DFT results

Within PBEsol, a neutral S-on-N antisite defect in MnNa4N2S (P4/mmm, #123) (simulation box of 32 atoms) is found to have a maximum host-atom displacement of 0.786 Å.